Computed values

Q: What does r2SCAN give for P at an interstitial site (Pᵢ) in nickel monosilicide in Pnma (secondary low-energy P kick-out site at Ni, neighbours 3 Ni + 4 Si, off-site Ni relaxation, 0.54 Å from the nearest ideal Ni site)?
A: The nearest P–Ni separation is 2.14 Å and the nearest P–Si separation is 2.22 Å.